DFT results

transition-state theory on ωB97M-V//r²SCAN+rVV10 predicts that the reaction [C4H12NSi]* + Mo(MeCp)(CO)2(NO) → [C4H12NSi]Mo(MeCp)(CO)(NO)* + CO (Mo(MeCp)(CO)2(NO) = dicarbonyl(methylcyclopentadienyl)(nitrosyl)molybdenum) at a full inhibitor layer of bis(dimethylamino)dimethylsilane (bound by SiMe2(NMe2)2 + H* → SiC4H12N* + C2H7N; 2.1 per nm²), less one molecule per cell, on a-SiO2 (4.1 OH/nm²) (surface cell area 1.45 nm², p = 10 Pa) (remark: not checked against measurements; an unconfirmed saddle; one patch of a glass that a learned potential made; the reference layer relaxed to a lower form; the slab has a lower form; with estimated vibrations) has a log10(r_net / s⁻¹) per site at 150 °C, competing reactions neglected of -18.1, a log10(r_net / s⁻¹) per site at 250 °C, competing reactions neglected of -15.0 and a log10(r_net / s⁻¹) per site at 350 °C, competing reactions neglected of -12.9.
transition-state theory on ωB97M-V//r²SCAN+rVV10 predicts that the reaction Si2H6 → SiH3* + SiH3* on a-HfO2 (6.7 OH/nm²) (surface cell area 1.19 nm², p = 10 Pa) (remark: r2SCAN+rVV10 missed its lab check on sticking probabilities; one patch of a glass that a learned potential made; other bonds change too; the product can fall back, so it assumes a further step that takes 1 s; with estimated vibrations) has a log10(r_net / s⁻¹) per site at 150 °C, competing reactions neglected of -6.2, a log10(r_net / s⁻¹) per site at 250 °C, competing reactions neglected of -7.6, a log10(r_net / s⁻¹) per site at 350 °C, competing reactions neglected of -8.6 and a log10(r_net / s⁻¹) per site at 450 °C, competing reactions neglected of -9.2.
transition-state theory on rev-vdW-DF2//r²SCAN+rVV10 gives the reaction MoCl5 → MoCl4* + Cl* at a full inhibitor layer of aniline (bound by aniline + OH* → C6H6N* + H2O; 3.8 per nm²) on amorphous RuO2 film on Ru(0001) bearing 3.8 OH/nm² (model of the native oxide on Ru) (surface cell area 1.57 nm², p = 10 Pa) (remark: not checked against measurements; from a constrained structure, not a true saddle; its electronic state is in doubt; one patch of a glass that a learned potential made; the adsorbed precursor is ionized, so this holds only at about one per cell; the product can fall back, so it assumes a further step that takes 1 s; the top may be a constrained point on the way into the layer; with estimated vibrations) a log10(r_net / s⁻¹) per site at 250 °C, competing reactions neglected of -10.2, a log10(r_net / s⁻¹) per site at 400 °C, competing reactions neglected of -11.2 and a log10(r_net / s⁻¹) per site at 550 °C, competing reactions neglected of -11.8.
transition-state theory on rev-vdW-DF2//r²SCAN+rVV10 gives the reaction AlMe2(OiPr) → C5H12AlO* + H* (by C-H scission; AlMe2(OiPr) = isopropoxodimethylaluminium) at a full inhibitor layer of acetylacetone (enol) (bound by Hacac → C5H7O2* + ½ H2; 2.7 per nm²) on clean (111) facet of Cu (surface cell area 1.48 nm², p = 10 Pa) (remark: not checked against measurements; the inhibitors move aside, over an unknown barrier; with estimated vibrations) a log10(r_net / s⁻¹) per site at 150 °C, competing reactions neglected of -12.1.
transition-state theory on r²SCAN+rVV10 gives the reaction [C8H17S]* + Hf(NMe2)4 → NMe2* + [C8H17S]Hf(NMe2)3 (Hf(NMe2)4 = tetrakis(dimethylamido)hafnium) at a full inhibitor layer of 1-octanethiol (bound by OctSH → C8H17S* + ½ H2; 6.1 per nm²) on clean (110) facet of W (surface cell area 1.48 nm², p = 10 Pa) (remark: not checked against measurements; an inhibitor lifts off the surface, over an unknown barrier; from a constrained structure, not a true saddle; the final products' energy is unknown; with estimated vibrations) a log10(r_net / s⁻¹) per site at 150 °C, competing reactions neglected of -124.1, a log10(r_net / s⁻¹) per site at 250 °C, competing reactions neglected of -101.7 and a log10(r_net / s⁻¹) per site at 350 °C, competing reactions neglected of -86.4.
transition-state theory on optB88-vdW//r²SCAN+rVV10 predicts that the reaction Ru(EtCp)* + H2 → RuH* + EtCpH on amorphous Ta2O5 with 4.7 OH per nm², carrying the product of O-H* + Ru(EtCp)(dmpd) → O-Ru(EtCp)* + Hdmpd (1.27 nm² cell, gas at 10 Pa) (remark: not checked against measurements; a bond of the adsorbed molecule is much longer than in the gas; a structure isn't fully relaxed; from a constrained structure, not a true saddle; one patch of a glass that a learned potential made; the precursor's own reaction is doubtful; the slab has a lower form; with estimated vibrations) has a log10(r_net / s⁻¹) per site at 150 °C, competing reactions neglected of -39.8, a log10(r_net / s⁻¹) per site at 250 °C, competing reactions neglected of -30.7, a log10(r_net / s⁻¹) per site at 350 °C, competing reactions neglected of -24.6 and a log10(r_net / s⁻¹) per site at 450 °C, competing reactions neglected of -20.2.
transition-state theory on rev-vdW-DF2//r²SCAN+rVV10 gives the reaction Mo(CO)6 → MoC6O6* (in which its C bonds to the surface's N) on clean TiN(100) surface (surface cell area 1.16 nm², p = 10 Pa) (remark: this method missed its lab check on sticking probabilities; the product can fall back, so it assumes a further step that takes 1 s; with estimated vibrations) a log10(r_net / s⁻¹) per site at 150 °C, competing reactions neglected of -4.2, a log10(r_net / s⁻¹) per site at 250 °C, competing reactions neglected of -6.5, a log10(r_net / s⁻¹) per site at 350 °C, competing reactions neglected of -7.9 and a log10(r_net / s⁻¹) per site at 450 °C, competing reactions neglected of -9.0.
transition-state theory on optB88-vdW//r²SCAN+rVV10 predicts that the reaction Si-H* + MoCl5 → Si-Cl* + MoHCl4 on (2×1)-reconstructed Si0.5Ge0.5(100) with each dimer atom capped by one H (surface cell area 1.22 nm², p = 10 Pa) (remark: r2SCAN+rVV10 missed its lab check on sticking probabilities; one random arrangement of the alloy; the saddle may be that of another motion; with estimated vibrations) has a log10(r_net / s⁻¹) per site at 150 °C, competing reactions neglected of 2.8, a log10(r_net / s⁻¹) per site at 250 °C, competing reactions neglected of 2.2, a log10(r_net / s⁻¹) per site at 350 °C, competing reactions neglected of 1.8 and a log10(r_net / s⁻¹) per site at 450 °C, competing reactions neglected of 1.5.